Calculated properties

At the r²SCAN with HSE06 band edges level, Sn-site Sb in O5 Sn2 Zn1 [Cmcm] (Δμ at the growth limit of lowest defect ΔH$_f$) shows an E$_{form}$ at the VBM (q = 0) of 0.32 eV.